Relaxed structures from a DFT study of these cases:
- C on O's site with added H near the interface of amorphous HfO2 on amorphous InGa3Zn2O8
- C on O's site near the interface of amorphous HfO2 on amorphous InGa3Zn2O8

They can include metastable forms and reference structures, such as a clean host or a free molecule. Learned potentials proposed many of the starting structures, and made any amorphous part.

A periodic cell (CGa30HHf40In10O159Zn20, charge +2, net moment 1 μB), relaxed in r2SCAN:
261
Lattice="11 0 0 0 11 0 0 0 25.96" pbc="T T T"
O 6.316 8.418 0.028
O 8.194 1.524 0.059
Ga 0.874 4.902 0.146
O 0.8 1.34 0.288
Ga 1.837 9.444 0.536
O 4.198 0.083 0.624
Zn 4.453 2.035 0.673
O 4.518 5.825 0.765
O 10.305 5.939 0.944
O 0.354 8.366 0.94
O 3.469 8.537 0.94
In 9.816 2.433 1.073
O 7.723 10.102 1.345
Zn 6.926 0.905 1.433
O 1.839 5.669 1.591
O 7.177 5.845 1.69
Zn 7.017 8.081 1.837
In 9.769 9.803 1.77
Zn 5.648 4.662 2.03
Ga 1.321 1.282 2.13
O 3.126 2.171 2.119
O 1.792 10.458 2.058
O 6.037 2.695 2.198
Ga 4.244 9.977 2.195
O 10.275 0.787 2.304
O 0.655 3.165 2.287
Ga 0.534 6.891 2.251
O 8.947 7.807 2.322
Zn 2.527 3.986 2.519
Ga 8.879 5.751 2.488
In 3.498 6.857 2.513
O 9.074 3.802 2.636
O 5.659 0.12 2.828
O 5.213 8.16 2.882
O 1.753 7.94 3.133
Zn 4.652 1.847 3.344
O 4.162 4.903 3.351
Zn 7.616 2.861 3.541
O 10.628 5.912 3.557
Ga 10.879 4.082 3.698
Ga 1.543 9.692 3.845
O 10.465 9.589 3.888
O 8.117 1.022 4.04
O 3.494 10.082 3.95
Ga 6.913 10.685 4.121
O 1.224 0.808 4.16
O 8.225 6.096 4.289
In 10.117 0.708 4.52
In 9.194 7.952 4.494
O 7.256 8.94 4.524
O 1.867 4.134 4.574
Ga 5.599 8.002 4.689
O 6.603 3.655 4.949
O 3.258 6.839 4.894
O 10.378 2.909 5.038
O 3.942 1.832 5.131
Ga 3.428 5.076 5.112
In 1.919 2.24 5.449
Ga 7.208 5.258 5.508
O 5.898 0.13 5.591
Ga 4.019 10.773 5.586
O 5.861 6.477 5.683
O 1.626 9.338 5.718
Zn 5.227 2.987 6.085
Ga 2.812 8.033 6.174
O 4.619 8.742 6.159
O 9.699 7.938 6.51
O 10.225 0.113 6.579
Ga 10.41 3.466 6.797
O 3.985 4.415 6.764
Zn 0.034 9.335 6.819
O 10.652 5.226 7.136
O 8.012 5.106 7.187
Ga 6.398 0.484 7.267
O 1.045 2.656 7.262
Zn 5.61 7.442 7.34
C 3.623 10.954 7.501
O 6.189 2.275 7.602
Ga 9.206 6.511 7.553
O 9.168 2.504 7.729
O 2.117 7.433 7.773
Ga 9.496 0.728 8.121
H 3.529 2.499 8.055
O 7.82 10.722 8.118
O 7.398 7.488 8.215
O 4.832 10.984 8.193
Zn 0.98 5.909 8.26
In 7.613 3.579 8.634
Ga 4.117 4.789 8.659
O 0.55 9.667 8.722
O 4.557 6.737 8.811
Ga 2.318 10.324 8.814
O 3.611 2.875 8.948
Zn 1.385 2.432 9.049
Ga 7.717 9.098 8.987
O 10.217 6.786 9.203
Zn 5.304 1.797 9.426
O 5.862 4.572 9.436
Ga 2.89 7.423 9.515
O 2.439 5.423 9.557
O 3.418 9.181 9.862
O 1.873 0.723 9.967
O 9.753 0.854 9.966
Ga 10.852 8.55 10.028
O 7.101 2.056 10.109
In 6.254 6.571 10.14
O 9.077 9.144 10.224
O 6.399 8.937 10.338
O 8.788 4.137 10.435
Ga 9.514 5.823 10.692
O 1.359 7.625 10.67
O 1.096 3.092 10.764
O 4.733 0.744 10.898
Ga 4.826 9.908 10.856
Zn 0.337 0.252 11.021
Ga 8.21 0.892 11.021
O 8.058 6.816 11.127
In 3.053 1.872 11.373
Ga 1.831 4.78 11.365
Zn 7.283 3.477 11.603
O 3.524 3.911 11.578
O 10.951 5.242 11.678
Ga 7.942 8.735 11.744
O 5.016 6.622 11.826
O 0.127 9.484 11.893
In 10.258 3.071 12.073
O 7.659 10.592 12.192
O 8.31 2.032 12.511
Ga 4.656 4.98 12.503
Ga 1.137 7.935 12.546
O 4.758 9.393 12.568
O 10.938 1.168 12.713
O 2.123 6.187 12.838
O 6.207 4.116 12.939
O 2.717 0.743 13.034
Zn 5.73 7.869 13.249
O 1.233 3.562 13.321
O 10.597 7.288 13.43
O 7.628 8.112 13.414
Zn 10.357 10.342 13.46
Zn 3.494 10.079 13.731
O 9.656 4.151 13.811
Hf 0.262 5.404 13.887
Hf 7.338 0.735 14.097
O 2.123 8.526 14.071
Hf 1.43 1.766 14.165
O 4.3 5.159 14.358
Zn 8.919 7.278 14.602
O 5.64 1.979 14.693
O 8.895 10.623 14.703
Hf 3.175 6.834 14.758
Hf 5.8 3.975 15.024
O 4.921 7.841 15.001
O 0.539 10.838 15.068
O 8.335 2.065 15.348
O 6.087 10.568 15.277
O 1.669 5.562 15.394
O 2.876 2.292 15.526
O 7.394 5 15.569
O 10.097 5.852 15.633
O 3.289 10.47 15.602
O 0.136 2.288 15.677
Hf 9.196 3.953 15.848
Hf 9.853 0.806 16.106
Hf 4.558 0.939 16.133
O 7.924 7.781 16.204
Hf 1.528 9.434 16.201
Hf 6.162 8.826 16.446
O 2.659 7.63 16.619
O 10.962 8.062 16.688
O 5.403 3.961 16.995
O 10.979 4.1 17.133
Hf 0.692 6.178 17.098
Hf 1.794 2.987 17.164
O 10.169 10.353 17.484
O 5.94 1.218 17.585
O 5.467 7.187 17.578
O 8.453 4.269 17.729
Hf 9.134 8.473 17.75
Hf 6.881 5.638 17.762
O 9.479 1.82 17.871
O 3.49 1.886 17.903
O 4.943 9.725 17.917
O 7.512 9.713 17.851
O 2.129 10.044 17.934
O 2.207 4.807 18.031
Hf 3.678 8.081 18.44
O 1.021 1.723 18.514
O 8.244 6.846 18.71
Hf 5.282 2.863 18.769
Hf 10.04 3.645 18.936
O 10.757 5.774 18.929
O 1.656 7.512 19.001
Hf 10.095 0.41 19.23
Hf 6.417 10.955 19.186
Hf 2.693 0.491 19.324
O 6.098 4.78 19.389
O 10.142 8.459 19.545
O 3.833 6.455 19.661
O 6.918 2.112 19.778
Hf 1.786 5.62 19.933
O 4.644 0.939 19.984
O 3.278 9.428 20.094
O 8.368 10.816 20.083
O 0.788 10.809 20.205
O 0.748 3.88 20.297
O 8.873 4.543 20.309
O 9.867 2.072 20.443
O 4.204 3.455 20.411
Hf 9.468 6.529 20.46
Hf 0.981 8.786 20.508
O 6.146 9.764 20.89
O 2.386 1.609 21.114
Hf 4.757 5.34 21.139
Hf 7.596 3.273 21.267
O 0.412 6.815 21.286
O 8.064 7.727 21.321
Hf 0.568 2.27 21.503
O 2.669 5.622 21.753
Hf 8.099 9.676 21.783
Hf 4.404 9.063 21.852
O 10.259 9.5 21.933
Hf 4.233 2.02 21.97
O 6.645 4.93 21.97
O 5.302 7.195 21.979
O 2.294 8.479 22.152
O 6.235 2.167 22.514
O 9.131 5.778 22.51
O 4.276 10.984 22.52
O 8.716 2.81 22.909
O 4.248 3.994 22.868
Hf 7.22 6.719 22.928
O 0.497 3.51 23.069
Hf 1.641 6.813 23.069
O 0.45 0.967 23.217
O 7.1 8.779 23.425
O 8.644 10.817 23.476
Hf 10.665 10.191 23.722
Hf 9.704 4.377 23.798
O 3.218 1.741 24.019
O 0.341 8.249 23.99
O 4.316 8.936 24.011
Hf 7.136 2.277 24.383
O 3.105 6.428 24.423
O 0.296 5.837 24.5
O 5.781 6.03 24.462
Hf 3.908 10.853 24.535
Hf 1.325 2.239 24.615
Hf 4.155 4.585 24.71
O 6.13 0.385 24.798
O 8.422 6.813 24.75
O 8.024 4.064 24.939
O 1.937 10.26 24.877
Hf 7.486 9.916 25.089
O 5.444 3.111 25.372
Hf 10.175 7.418 25.389
Hf 4.634 7.517 25.41
O 10.688 3.535 25.506
O 2.365 3.89 25.455
O 9.553 9.477 25.45
Zn 7.23 5.591 25.775

A periodic cell (CGa30HHf40In10O159Zn20, charge +2, net moment 1 μB), relaxed in r2SCAN:
261
Lattice="11 0 0 0 11 0 0 0 25.96" pbc="T T T"
O 6.34 8.401 0.021
O 8.184 1.504 0.06
Ga 0.881 4.904 0.148
O 0.813 1.333 0.285
Ga 1.822 9.427 0.508
O 4.193 0.193 0.564
Zn 4.425 2.124 0.671
O 4.511 5.839 0.765
O 10.314 5.942 0.954
O 0.344 8.386 0.952
O 3.494 8.59 0.953
In 9.812 2.406 1.066
Zn 6.859 0.9 1.407
O 7.679 10.106 1.385
O 1.841 5.67 1.604
O 7.191 5.806 1.665
In 9.719 9.783 1.779
Zn 6.977 8.034 1.851
Zn 5.643 4.682 2.033
O 1.942 10.472 2.039
Ga 1.321 1.278 2.127
Ga 4.023 10.165 2.147
O 3.126 2.169 2.156
O 6.035 2.697 2.186
O 10.312 0.749 2.294
O 0.645 3.147 2.291
Ga 0.529 6.882 2.262
O 8.929 7.786 2.325
Zn 2.51 3.988 2.534
Ga 8.873 5.719 2.482
In 3.506 6.858 2.543
O 9.071 3.768 2.644
O 5.569 0.121 2.821
O 5.275 7.962 2.93
O 1.741 7.955 3.117
Zn 4.672 1.925 3.379
O 4.17 4.835 3.361
Zn 7.609 2.815 3.539
O 10.616 5.892 3.565
Ga 10.864 4.056 3.707
O 10.475 9.556 3.887
Ga 1.53 9.674 3.878
O 8.102 0.956 3.981
O 3.49 9.998 3.973
Ga 6.878 10.624 4.043
O 1.222 0.752 4.157
O 8.193 6.049 4.281
In 10.097 0.669 4.518
In 9.194 7.903 4.49
O 7.273 8.908 4.537
O 1.863 4.089 4.575
Ga 5.662 7.904 4.705
O 3.153 6.742 4.859
O 10.373 2.866 5.04
O 6.573 3.552 4.97
Ga 3.448 5.01 5.128
O 3.913 1.753 5.168
In 1.882 2.212 5.449
Ga 7.205 5.162 5.497
Ga 4.044 10.794 5.521
O 5.917 0.068 5.572
O 5.831 6.349 5.685
O 1.649 9.301 5.75
Ga 2.799 7.936 6.144
Zn 5.175 2.952 6.163
O 4.627 8.597 6.152
O 9.713 7.877 6.498
O 10.217 0.055 6.568
Ga 10.409 3.407 6.817
O 3.959 4.366 6.797
Zn 0.033 9.284 6.808
Ga 6.462 0.424 7.237
O 8.027 5.041 7.169
O 10.661 5.167 7.157
O 1.002 2.531 7.259
Zn 5.586 7.289 7.353
Ga 9.205 6.457 7.548
C 3.788 10.61 7.477
O 6.206 2.191 7.589
H 3.407 9.578 7.642
O 9.142 2.437 7.702
O 2.127 7.402 7.786
Ga 9.531 0.683 8.13
O 7.853 10.656 8.112
O 7.396 7.425 8.21
O 4.92 10.763 8.182
Zn 0.968 5.881 8.289
In 7.634 3.531 8.64
Ga 4.105 4.637 8.746
O 0.531 9.634 8.722
O 4.548 6.631 8.849
Zn 1.675 2.553 8.981
Ga 7.716 9.036 8.981
Ga 2.25 10.22 9.055
O 3.638 2.857 9.153
O 10.21 6.766 9.198
Zn 5.269 1.81 9.347
O 5.923 4.532 9.465
Ga 2.893 7.323 9.542
O 2.397 5.394 9.602
O 1.899 0.735 9.945
O 3.45 9.101 9.901
O 9.739 0.819 9.973
O 7.081 2.027 10.099
Ga 10.831 8.539 10.061
In 6.258 6.527 10.163
O 9.067 9.11 10.232
O 6.412 8.885 10.346
O 8.803 4.106 10.448
O 1.084 3.076 10.726
Ga 9.509 5.806 10.686
O 1.355 7.645 10.675
O 4.762 0.682 10.804
Ga 4.876 9.873 10.877
Zn 0.35 0.364 11.037
Ga 8.19 0.875 11.018
O 8.06 6.791 11.147
In 3.166 1.936 11.284
Ga 1.801 4.731 11.419
Zn 7.222 3.451 11.575
O 3.505 3.962 11.7
O 10.943 5.265 11.689
O 5.01 6.67 11.838
Ga 7.942 8.713 11.755
O 0.161 9.538 11.871
In 10.225 3.099 12.049
O 7.658 10.573 12.194
O 8.276 2.029 12.504
Ga 4.659 5.043 12.543
Ga 1.144 7.969 12.555
O 4.76 9.427 12.6
O 10.918 1.216 12.733
O 6.217 4.164 12.937
O 2.113 6.24 12.87
O 2.732 0.817 12.958
O 1.228 3.623 13.294
Zn 5.722 7.901 13.28
O 10.587 7.337 13.425
O 7.621 8.109 13.427
Zn 10.372 10.362 13.448
Zn 3.464 10.149 13.708
O 9.657 4.171 13.811
Hf 0.248 5.447 13.887
Hf 7.353 0.748 14.095
Hf 1.458 1.825 14.12
O 2.12 8.578 14.083
O 4.319 5.209 14.398
Zn 8.912 7.293 14.614
O 5.66 2.002 14.678
O 8.915 10.64 14.698
Hf 3.165 6.867 14.765
Hf 5.813 4 15.02
O 4.909 7.879 15.023
O 0.561 10.871 15.045
O 8.357 2.083 15.34
O 6.097 10.591 15.284
O 1.662 5.584 15.397
O 2.897 2.336 15.5
O 7.402 5.027 15.571
O 10.091 5.882 15.632
O 3.291 10.518 15.591
O 0.174 2.318 15.662
Hf 9.2 3.975 15.845
Hf 9.883 0.834 16.085
Hf 4.569 0.974 16.118
O 7.916 7.797 16.216
Hf 1.527 9.466 16.19
Hf 6.16 8.851 16.453
O 2.648 7.654 16.623
O 10.963 8.088 16.683
O 5.416 3.976 16.991
Hf 1.799 3.013 17.141
O 10.979 4.126 17.125
Hf 0.696 6.206 17.098
O 10.187 10.377 17.466
O 5.944 1.237 17.583
O 5.466 7.206 17.586
O 8.456 4.288 17.727
Hf 9.139 8.498 17.746
Hf 6.886 5.663 17.759
O 9.493 1.843 17.854
O 3.494 1.909 17.884
O 4.95 9.741 17.93
O 7.522 9.742 17.853
O 2.144 10.062 17.927
O 2.206 4.828 18.029
Hf 3.675 8.104 18.438
O 1.031 1.749 18.499
O 8.252 6.867 18.709
Hf 5.284 2.884 18.761
Hf 10.046 3.665 18.927
O 10.761 5.791 18.929
O 1.653 7.531 19.003
Hf 10.094 0.43 19.215
Hf 6.419 10.976 19.184
Hf 2.691 0.516 19.307
O 6.098 4.802 19.385
O 10.144 8.484 19.543
O 3.83 6.477 19.661
O 6.919 2.131 19.775
Hf 1.787 5.637 19.931
O 4.642 0.962 19.974
O 3.273 9.443 20.096
O 8.373 10.837 20.084
O 0.785 10.829 20.191
O 0.748 3.899 20.302
O 8.875 4.56 20.301
O 9.87 2.09 20.431
O 4.196 3.478 20.398
Hf 9.472 6.544 20.455
Hf 0.983 8.807 20.508
O 6.151 9.783 20.891
O 2.381 1.626 21.104
Hf 4.76 5.358 21.129
Hf 7.602 3.29 21.261
O 0.412 6.837 21.287
O 8.071 7.743 21.321
Hf 0.566 2.284 21.499
O 2.669 5.645 21.755
Hf 4.406 9.076 21.846
Hf 8.102 9.693 21.78
O 10.266 9.516 21.937
Hf 4.229 2.04 21.953
O 6.647 4.945 21.965
O 5.309 7.212 21.971
O 2.291 8.501 22.16
O 4.279 0.001 22.5
O 6.234 2.184 22.508
O 9.134 5.781 22.502
O 8.721 2.818 22.902
O 4.248 4.014 22.855
Hf 7.223 6.731 22.92
O 0.497 3.52 23.072
Hf 1.639 6.832 23.068
O 0.444 0.977 23.217
O 7.112 8.788 23.427
O 8.646 10.829 23.481
Hf 10.658 10.203 23.726
Hf 9.705 4.388 23.8
O 3.205 1.76 23.983
O 0.331 8.258 24.003
O 4.329 8.952 24.012
Hf 7.139 2.275 24.37
O 3.101 6.452 24.43
O 0.3 5.843 24.508
O 5.777 6.047 24.454
Hf 3.903 10.875 24.507
Hf 1.324 2.249 24.609
Hf 4.157 4.611 24.693
O 8.432 6.793 24.741
O 6.131 0.389 24.779
O 8.034 4.051 24.943
O 1.933 10.261 24.863
Hf 7.478 9.919 25.092
O 5.448 3.138 25.352
Hf 10.167 7.418 25.395
Hf 4.636 7.538 25.425
O 10.692 3.535 25.514
O 2.376 3.891 25.463
O 9.532 9.476 25.464
Zn 7.22 5.579 25.752

A periodic cell (CGa30HHf40In10O159Zn20, charge +2, net moment 1 μB), relaxed in r2SCAN:
261
Lattice="11 0 0 0 11 0 0 0 25.96" pbc="T T T"
O 6.342 8.406 0.02
O 8.186 1.484 0.062
Ga 0.881 4.898 0.156
O 0.853 1.34 0.269
O 4.174 0.206 0.545
Ga 1.825 9.412 0.482
Zn 4.464 2.123 0.698
O 4.506 5.832 0.755
O 0.361 8.363 0.947
O 3.499 8.582 0.942
O 10.321 5.927 0.953
In 9.815 2.41 1.058
O 7.688 10.09 1.406
Zn 6.926 0.92 1.464
O 1.844 5.665 1.613
O 7.18 5.792 1.659
Zn 6.983 8.008 1.838
In 9.734 9.764 1.763
Zn 5.623 4.687 2.044
O 1.946 10.457 2.01
Ga 1.334 1.275 2.106
Ga 4.02 10.164 2.109
O 10.331 0.738 2.244
O 3.135 2.167 2.175
O 6 2.701 2.206
O 0.641 3.153 2.285
Ga 0.527 6.872 2.268
O 8.932 7.756 2.307
Zn 2.513 3.984 2.539
Ga 8.861 5.707 2.48
In 3.499 6.862 2.537
O 9.063 3.767 2.63
O 5.571 0.101 2.794
O 5.284 7.924 2.92
O 1.744 7.935 3.141
Zn 4.662 1.858 3.402
O 4.154 4.877 3.377
Zn 7.589 2.862 3.544
O 10.604 5.887 3.572
Ga 10.859 4.049 3.712
O 8.1 0.976 3.812
O 10.485 9.536 3.839
Ga 1.537 9.687 3.851
O 3.508 9.989 3.929
Ga 6.926 10.607 3.97
O 1.223 0.754 4.091
O 8.153 6.036 4.278
In 10.085 0.685 4.451
In 9.208 7.877 4.469
O 7.284 8.897 4.508
O 1.87 4.06 4.579
Ga 5.676 7.89 4.684
O 3.163 6.763 4.944
O 10.336 2.862 5.025
O 6.552 3.573 4.984
Ga 3.424 5.016 5.145
O 3.938 1.623 5.21
In 1.915 2.158 5.407
O 6.048 0.107 5.542
Ga 7.181 5.18 5.538
Ga 4.215 10.606 5.504
O 1.671 9.393 5.738
O 5.846 6.421 5.758
O 4.59 8.719 6.09
Zn 5.199 2.89 6.171
Ga 2.755 7.996 6.174
O 10.138 0.063 6.426
O 9.762 7.805 6.451
Ga 10.401 3.303 6.829
O 3.977 4.32 6.776
Zn 0.014 9.321 6.754
Ga 6.719 0.421 7.198
O 1.031 2.453 7.212
O 8.033 4.998 7.187
O 10.665 5.073 7.185
H 4.068 1.053 7.397
Zn 5.585 7.431 7.38
Ga 9.229 6.408 7.517
O 6.258 2.141 7.611
C 4.059 10.988 7.674
O 9.227 2.297 7.797
O 2.026 7.489 7.788
O 5.261 10.507 8.026
Ga 9.781 0.463 8.226
O 7.39 7.441 8.22
O 8.009 10.614 8.169
Zn 0.935 5.896 8.282
O 0.019 9.895 8.641
In 7.707 3.453 8.671
Ga 4.111 4.669 8.705
O 4.523 6.657 8.804
Zn 1.615 2.59 8.95
Ga 7.758 9.021 9.031
O 3.614 2.885 9.144
O 10.173 6.768 9.169
Ga 2.928 10.6 9.194
Zn 5.284 1.926 9.386
O 5.929 4.52 9.4
Ga 2.847 7.379 9.493
O 2.389 5.448 9.574
O 1.767 0.759 9.903
Ga 10.801 8.633 9.961
O 3.517 9.046 9.97
O 9.719 0.917 10.097
In 6.255 6.505 10.132
O 6.997 2.03 10.218
O 4.402 0.489 10.41
O 6.444 8.844 10.389
O 9.041 9.082 10.352
O 8.814 4.089 10.467
O 1.286 7.724 10.599
O 1.117 3.136 10.708
Ga 9.503 5.819 10.676
Zn 0.316 0.299 11.041
Ga 4.952 9.793 10.951
Ga 8.171 0.872 11.075
In 3.052 2.01 11.248
O 8.03 6.738 11.181
Ga 1.817 4.814 11.387
Zn 7.288 3.491 11.657
O 3.521 4.015 11.656
O 10.941 5.273 11.672
O 5.031 6.709 11.839
Ga 7.935 8.685 11.815
O 0.154 9.557 11.921
In 10.258 3.077 12.025
O 7.569 10.58 12.231
Ga 4.663 5.078 12.537
Ga 1.108 7.99 12.514
O 8.291 2.025 12.559
O 4.86 9.54 12.694
O 10.985 1.234 12.752
O 2.102 6.275 12.808
O 2.832 0.89 12.951
O 6.2 4.181 12.957
O 1.263 3.636 13.292
Zn 5.723 7.903 13.314
O 10.583 7.334 13.421
O 7.62 8.102 13.48
Zn 10.398 10.384 13.482
Zn 3.437 10.169 13.716
O 9.675 4.153 13.8
Hf 0.244 5.448 13.864
O 2.128 8.596 14.044
Hf 7.362 0.748 14.127
Hf 1.503 1.85 14.125
O 4.295 5.236 14.384
Zn 8.931 7.301 14.642
O 5.681 2.014 14.7
O 8.934 10.646 14.719
Hf 3.152 6.901 14.753
Hf 5.772 4.013 15.033
O 4.9 7.892 15.041
O 0.583 10.877 15.054
O 6.102 10.6 15.318
O 8.389 2.088 15.362
O 1.654 5.616 15.369
O 2.944 2.375 15.509
O 7.381 5.024 15.565
O 10.084 5.887 15.618
O 3.279 10.539 15.6
O 0.243 2.307 15.687
Hf 9.176 3.995 15.832
Hf 9.915 0.85 16.096
Hf 4.579 0.978 16.133
O 7.913 7.787 16.244
Hf 1.521 9.476 16.211
Hf 6.165 8.859 16.472
O 2.645 7.67 16.617
O 10.955 8.089 16.682
O 5.404 3.997 17.007
Hf 1.808 3.015 17.146
O 10.975 4.133 17.112
Hf 0.689 6.202 17.086
O 10.205 10.383 17.472
O 5.953 1.25 17.595
O 5.463 7.216 17.599
O 8.452 4.3 17.724
Hf 6.886 5.677 17.769
Hf 9.143 8.506 17.759
O 9.506 1.847 17.863
O 3.5 1.909 17.893
O 4.951 9.754 17.939
O 7.529 9.752 17.866
O 2.146 10.065 17.942
O 2.201 4.845 18.014
Hf 3.673 8.113 18.442
O 1.041 1.754 18.51
O 8.25 6.876 18.724
Hf 5.289 2.893 18.769
Hf 10.048 3.673 18.92
O 10.76 5.803 18.922
O 1.655 7.543 19.004
Hf 10.1 0.435 19.225
Hf 6.427 10.988 19.197
Hf 2.697 0.525 19.317
O 6.103 4.814 19.395
O 10.147 8.495 19.55
O 3.829 6.484 19.664
O 6.926 2.14 19.78
Hf 1.789 5.648 19.926
O 4.65 0.972 19.982
O 3.278 9.449 20.102
O 8.379 10.847 20.097
O 0.79 10.837 20.201
O 0.751 3.908 20.29
O 8.879 4.566 20.297
O 9.872 2.1 20.431
O 4.197 3.487 20.399
Hf 9.476 6.548 20.458
Hf 0.988 8.814 20.514
O 6.159 9.789 20.901
O 2.386 1.637 21.105
Hf 4.762 5.365 21.135
Hf 7.611 3.299 21.264
O 0.416 6.84 21.284
O 8.081 7.751 21.329
Hf 0.569 2.295 21.494
O 2.669 5.645 21.752
Hf 4.41 9.079 21.846
Hf 8.11 9.7 21.793
O 10.272 9.524 21.944
Hf 4.234 2.049 21.954
O 6.652 4.95 21.97
O 5.316 7.217 21.974
O 2.295 8.5 22.163
O 4.278 0.005 22.491
O 6.238 2.189 22.507
O 9.139 5.78 22.499
O 8.726 2.82 22.902
O 4.255 4.023 22.856
Hf 7.231 6.734 22.922
O 0.497 3.533 23.063
Hf 1.641 6.828 23.068
O 0.446 0.985 23.211
O 7.131 8.789 23.442
O 8.654 10.838 23.495
Hf 10.671 10.207 23.732
Hf 9.706 4.39 23.803
O 3.211 1.769 23.967
O 0.328 8.252 24.001
O 4.335 8.957 24.01
Hf 7.142 2.263 24.367
O 3.108 6.454 24.423
O 0.306 5.839 24.509
O 5.784 6.045 24.452
Hf 3.903 10.883 24.495
Hf 1.334 2.26 24.596
Hf 4.162 4.608 24.7
O 8.439 6.765 24.743
O 6.126 0.385 24.761
O 1.927 10.25 24.84
O 8.046 4.029 24.956
Hf 7.48 9.93 25.105
O 5.458 3.135 25.351
Hf 10.17 7.407 25.395
Hf 4.644 7.536 25.414
O 10.698 3.527 25.507
O 2.38 3.898 25.462
O 9.539 9.468 25.469
Zn 7.217 5.554 25.749
